a-InGaZnO4 (cooling rate 3 K/ps), O atom (bonded to 2 In, 1 Ga and 1 Zn; 3.13 Å from the defect) at an O vacancy (charge 0; the missing O was bonded to 2 In and 1 Ga; nearest metals Ga at 1.6 Å, In at 1.8 Å, In at 2.4 Å, Ga at 3.3 Å and Zn at 3.4 Å); HSE06 on r2SCAN geometries (remark: such values missed their lab check; a learned potential made the glass); electric quadrupole coupling constant C_Q of the O-17 nucleus: 2.16 MHz